Computed values

Task: estimate the ωB97M-V//ωB97X-D3(BJ) result for the gas-phase dissociative electron attachment e⁻ + SiCl2(OEt) → SiCl(OEt)⁻ + Cl (remark: not checked against measurements).
Answer: thermochemical threshold energy at 0 K 2.24 eV

Task: estimate the CCSD(T)//ωB97X-D3(BJ) result for the gas-phase ion-pair formation e⁻ + RuCl3(OH) → RuCl2(OH)⁺ + Cl⁻ + e⁻ (remark: not checked against measurements; some of this molecule's thresholds have a large triples correction).
Answer: thermochemical threshold energy at 0 K 8.13 eV

Q: What does PBE0-D3(BJ)//ωB97X-D3(BJ) give for the gas-phase ion-pair formation e⁻ + RhMeF → RhF⁻ + CH3⁺ + e⁻ (remark: not checked against measurements; a ground state's spin is unsure)?
A: The thermochemical threshold energy at 0 K is 10.92 eV.

Task: estimate the r2SCAN-D4//ωB97X-D3(BJ) result for the gas-phase ion-pair formation e⁻ + BMeI → BI⁻ + CH3⁺ + e⁻ (remark: not checked against measurements).
Answer: thermochemical threshold energy at 0 K 12.53 eV

Q: What does B2GP-PLYP-D3(BJ)//ωB97X-D3(BJ) give for the gas-phase dissociative ionization e⁻ + Ni(C2Me2)(CO)2 → Ni(C2Me2)(CO) + CO⁺ + 2 e⁻ (C2Me2: 2-butyne) (remark: not checked against measurements)?
A: The thermochemical threshold energy at 0 K is 15.85 eV.

Q: What does ωB97M-V//ωB97X-D3(BJ) give for the gas-phase dissociative ionization e⁻ + Rh(C5Me5)(CO)2 → Rh(C5Me5)(CO)⁺ + CO + 2 e⁻ (remark: not checked against measurements)?
A: The thermochemical threshold energy at 0 K is 8.06 eV.

Task: estimate the ωB97M-V//ωB97X-D3(BJ) result for H-atom loss on electron ionization of gaseous InH2(OH2) (products: InH(OH2)⁺ + H + 2 e⁻) (remark: not checked against measurements).
Answer: thermochemical threshold energy at 0 K 8.75 eV

Q: What does CCSD(T)//ωB97X-D3(BJ) give for the gas-phase dissociative ionization e⁻ + GaMe2 → GaMe + CH3⁺ + 2 e⁻ (remark: not checked against measurements)?
A: The thermochemical threshold energy at 0 K is 11.16 eV.

Q: What does PBE0-D3(BJ)//ωB97X-D3(BJ) give for the gas-phase DEA reaction PF3 + e⁻ → PF2 + F⁻ (remark: not checked against measurements)?
A: The thermochemical threshold energy at 0 K is 2.20 eV.

Task: estimate the r2SCAN-D4//ωB97X-D3(BJ) result for BBr⁻ formation by electron attachment to gas-phase BOBr with loss of a neutral oxygen atom (remark: not checked against measurements).
Answer: thermochemical threshold energy at 0 K 8.03 eV

Q: What does B2GP-PLYP-D3(BJ)//ωB97X-D3(BJ) give for the gas-phase dissociative electron attachment e⁻ + CF3CHFCHF2 → CF3CHFCHF⁻ (rearranged) + F (parent molecule: 1,1,1,2,3,3-hexafluoropropane) (remark: not checked against measurements)?
A: The thermochemical threshold energy at 0 K is 2.19 eV.

Task: estimate the PBE0-D3(BJ)//ωB97X-D3(BJ) result for the gas-phase dissociative ionization e⁻ + LaO(OH) → LaO⁺ + OH + 2 e⁻ (remark: not checked against measurements).
Answer: thermochemical threshold energy at 0 K 9.89 eV

Q: What does PBE0-D3(BJ)//ωB97X-D3(BJ) give for F-atom loss on electron ionization of gaseous GeHF2Cl (products: GeHFCl⁺ + F + 2 e⁻) (remark: not checked against measurements)?
A: The thermochemical threshold energy at 0 K is 13.76 eV.

Task: estimate the PBE0-D3(BJ)//ωB97X-D3(BJ) result for the gas-phase dissociative ionization e⁻ + InMe2(CH2Ph) → InMe(CH2Ph)⁺ + CH3 + 2 e⁻ (remark: not checked against measurements).
Answer: thermochemical threshold energy at 0 K 8.29 eV

Task: estimate the PBE0-D3(BJ)//ωB97X-D3(BJ) result for ion-pair production in the gas phase (e + CF3SH → CF2SH⁺ + F⁻ + e) (parent molecule: trifluoromethanethiol) (remark: not checked against measurements).
Answer: thermochemical threshold energy at 0 K 9.44 eV

Q: What does B2GP-PLYP-D3(BJ)//ωB97X-D3(BJ) give for Cl⁺ fragment ion production via e⁻ + PCl5 → PCl4 + Cl⁺ + 2e⁻ in the gas phase (remark: not checked against measurements)?
A: The thermochemical threshold energy at 0 K is 15.16 eV.

Task: estimate the ωB97M-V//ωB97X-D3(BJ) result for AsOI⁻ formation by electron attachment to gas-phase AsO2I with loss of a neutral oxygen atom (remark: not checked against measurements).
Answer: thermochemical threshold energy at 0 K 0.86 eV

Q: What does B2GP-PLYP-D3(BJ)//ωB97X-D3(BJ) give for dissociative electron attachment to gas-phase LiCl yielding Cl⁻ and Li (remark: not checked against measurements)?
A: The thermochemical threshold energy at 0 K is 1.19 eV.

Task: estimate the r2SCAN-D4//ωB97X-D3(BJ) result for the process e⁻ + Ru(CO)2(PH3) → Ru(CO)2⁻ + PH3 (DEA, gas phase) (remark: not checked against measurements).
Answer: thermochemical threshold energy at 0 K -0.06 eV

Q: What does B2GP-PLYP-D3(BJ)//ωB97X-D3(BJ) give for TiO⁻ formation by electron attachment to gas-phase TiOF with loss of a neutral fluorine atom (remark: not checked against measurements)?
A: The thermochemical threshold energy at 0 K is 4.70 eV.

Task: estimate the PBE0-D3(BJ)//ωB97X-D3(BJ) result for the gas-phase dissociative electron attachment e⁻ + Nb(O)Me → NbO⁻ + CH3 (remark: not checked against measurements).
Answer: thermochemical threshold energy at 0 K 1.57 eV

Task: estimate the B2GP-PLYP-D3(BJ)//ωB97X-D3(BJ) result for the electron-attachment-induced fragmentation of an isolated Pt(O2CH)2 molecule into isomerized Pt(O2CH)⁻ and O2CH (remark: not checked against measurements).
Answer: thermochemical threshold energy at 0 K 2.41 eV

Q: What does B2GP-PLYP-D3(BJ)//ωB97X-D3(BJ) give for the gas-phase ion-pair formation e⁻ + SnMeI3 → SnI3⁻ + CH3⁺ + e⁻ (remark: not checked against measurements)?
A: The thermochemical threshold energy at 0 K is 8.44 eV.

Task: estimate the ωB97M-V//ωB97X-D3(BJ) result for the gas-phase dissociative electron attachment e⁻ + Si(GeH3)Cl3 → SiCl3⁻ + GeH3 (remark: not checked against measurements).
Answer: thermochemical threshold energy at 0 K 0.14 eV

Q: What does CCSD(T)//ωB97X-D3(BJ) give for CI⁻ formation by electron attachment to gas-phase CBrI with loss of a neutral bromine atom (remark: not checked against measurements)?
A: The thermochemical threshold energy at 0 K is 0.97 eV.

Task: estimate the ωB97M-V//ωB97X-D3(BJ) result for the gas-phase dissociative ionization e⁻ + Ir(MeCp)(CO) → Ir(CO) + MeCp⁺ + 2 e⁻ (remark: not checked against measurements; a ground state's spin is unsure).
Answer: thermochemical threshold energy at 0 K 11.16 eV

Q: What does B2GP-PLYP-D3(BJ)//ωB97X-D3(BJ) give for the gas-phase dissociative electron attachment e⁻ + SiMe(OH)3 → SiMe(OH)2 + OH⁻ (remark: not checked against measurements)?
A: The thermochemical threshold energy at 0 K is 4.02 eV.

Task: estimate the CCSD(T)//ωB97X-D3(BJ) result for the gas-phase dissociative ionization e⁻ + SnMe → Sn⁺ + CH3 + 2 e⁻ (remark: not checked against measurements).
Answer: thermochemical threshold energy at 0 K 9.35 eV

Q: What does CCSD(T)//ωB97X-D3(BJ) give for the gas-phase dissociative ionization e⁻ + [GaH3]2 → GaH3⁺ (as loosely held pieces) + GaH3 + 2 e⁻ (remark: not checked against measurements)?
A: The thermochemical threshold energy at 0 K is 11.33 eV.

Task: estimate the PBE0-D3(BJ)//ωB97X-D3(BJ) result for the gas-phase dissociative electron attachment e⁻ + NiCp(OH) → NiCp + OH⁻ (remark: not checked against measurements).
Answer: thermochemical threshold energy at 0 K 2.44 eV

Q: What does r2SCAN-D4//ωB97X-D3(BJ) give for the gas-phase ion-pair formation e⁻ + PH2(NEtMe) → PH(NEtMe)⁺ + H⁻ + e⁻ (remark: not checked against measurements)?
A: The thermochemical threshold energy at 0 K is 8.97 eV.

Q: What does PBE0-D3(BJ)//ωB97X-D3(BJ) give for the gas-phase ion-pair formation e⁻ + ZnMe(NSi2H6) → Zn(NSi2H6)⁻ + CH3⁺ + e⁻ (remark: not checked against measurements)?
A: The thermochemical threshold energy at 0 K is 11.10 eV.